Computed values

formula & system & method & remark & 0 K thermochemical threshold energy [eV] \\
\hline
the gas-phase dissociative electron attachment e⁻ + SiMe2(OH) → SiMe(OH) + CH3⁻ & - & ωB97M-V//ωB97X-D3(BJ) & not checked against measurements & 2.05 \\
the gas-phase dissociative electron attachment e⁻ + GaMe3(NCMe) → GaMe3⁻ + MeCN & NCMe: acetonitrile & B2GP-PLYP-D3(BJ)//ωB97X-D3(BJ) & not checked against measurements & 0.66 \\
the gas-phase dissociative ionization e⁻ + WH2F4 → WH2F3⁺ + F + 2 e⁻ & - & PBE0-D3(BJ)//ωB97X-D3(BJ) & not checked against measurements & 13.35 \\
gas-phase electron-impact dissociative ionization GeH$_{3}$I + e⁻ → I⁺ + GeH$_{3}$ + 2e⁻ & - & r2SCAN-D4//ωB97X-D3(BJ) & not checked against measurements & 13.17 \\
the gas-phase dissociative ionization e⁻ + Ru(CO)2(NH3) → Ru(CO)(NH3)⁺ + CO + 2 e⁻ & - & PBE0-D3(BJ)//ωB97X-D3(BJ) & not checked against measurements; a ground state's spin is unsure & 8.65 \\
gas-phase dissociative electron attachment e⁻ + InMe(tBu) → In(tBu)⁻ + CH3 & - & CCSD(T)//ωB97X-D3(BJ) & not checked against measurements & 0.81 \\
the gas-phase dissociative electron attachment e⁻ + Si(SiH3)Cl → SiCl + SiH3⁻ & - & ωB97M-V//ωB97X-D3(BJ) & not checked against measurements & 1.03 \\
the gas-phase dissociative electron attachment e⁻ + CaS → Ca + S⁻ & - & r2SCAN-D4//ωB97X-D3(BJ) & not checked against measurements & 1.82 \\
gas-phase dissociative electron attachment e⁻ + GeMe(NH2)3 → Ge(NH2)3⁻ + CH3 & - & CCSD(T)//ωB97X-D3(BJ) & not checked against measurements & 1.84 \\
gas-phase dissociative ionization e⁻ + ZnEt(nPr) → Zn(nPr) + C2H5⁺ + 2 e⁻ & - & B2GP-PLYP-D3(BJ)//ωB97X-D3(BJ) & not checked against measurements & 10.82 \\
gas-phase dissociative ionization e⁻ + Zn(iPr) → Zn⁺ + iPr + 2 e⁻ & - & CCSD(T)//ωB97X-D3(BJ) & not checked against measurements & 9.80 \\
the gas-phase dissociative ionization e⁻ + SnMe2F → SnMeF + CH3⁺ + 2 e⁻ & - & CCSD(T)//ωB97X-D3(BJ) & not checked against measurements & 11.08 \\
gas-phase dissociative electron attachment e⁻ + TiMeCl2 → TiCl2 + CH3⁻ & - & PBE0-D3(BJ)//ωB97X-D3(BJ) & not checked against measurements & 2.55 \\
gas-phase EI fragmentation TaCl$_{2}$Br$_{2}$ + e⁻ → [TaCl$_{2}$Br]⁺ + Br + 2e⁻ & - & PBE0-D3(BJ)//ωB97X-D3(BJ) & not checked against measurements & 11.21 \\
gas-phase dissociative ionization e⁻ + CH2SiMe3 → SiMe3 + CH2⁺ + 2 e⁻ & parent molecule: trimethylsilylmethyl radical & CCSD(T)//ωB97X-D3(BJ) & not checked against measurements & 14.68 \\
gas-phase dissociative electron attachment e⁻ + CdMe → Cd + CH3⁻ & - & PBE0-D3(BJ)//ωB97X-D3(BJ) & not checked against measurements & 0.54 \\
electron-induced dipolar dissociation of gaseous BHBr$_{2}$ into Br⁻ and BHBr⁺ & - & B2GP-PLYP-D3(BJ)//ωB97X-D3(BJ) & not checked against measurements & 8.53 \\
the gas-phase ion-pair formation e⁻ + FeH2(CO) → FeH2⁻ + CO⁺ + e⁻ & - & CCSD(T)//ωB97X-D3(BJ) & not checked against measurements; a ground state's spin is unsure & 13.52 \\
gas-phase electron-impact ion-pair formation InOI + e⁻ → InO⁺ (weakly bound complex) + I⁻ + e⁻ & - & ωB97M-V//ωB97X-D3(BJ) & not checked against measurements & 7.97 \\
the gas-phase dissociative electron attachment e⁻ + Mg(NEt2)(OH) → Mg(NEt2)⁻ + OH & - & r2SCAN-D4//ωB97X-D3(BJ) & not checked against measurements & 3.60 \\
gas-phase dissociative ionization e⁻ + HfCpF → HfCp + F⁺ + 2 e⁻ & - & CCSD(T)//ωB97X-D3(BJ) & not checked against measurements; spin-contaminated & 24.12 \\
gas-phase dissociative ionization e⁻ + ZnH(SMe) → ZnH + SMe⁺ + 2 e⁻ & - & B2GP-PLYP-D3(BJ)//ωB97X-D3(BJ) & not checked against measurements & 12.46 \\
the gas-phase dissociative ionization e⁻ + SnCl2(NH2) → SnCl2⁺ + NH2 + 2 e⁻ & - & PBE0-D3(BJ)//ωB97X-D3(BJ) & not checked against measurements & 11.12 \\
the gas-phase dissociative ionization e⁻ + AlMeEt → AlMe⁺ + C2H5 + 2 e⁻ & - & B2GP-PLYP-D3(BJ)//ωB97X-D3(BJ) & not checked against measurements & 9.30 \\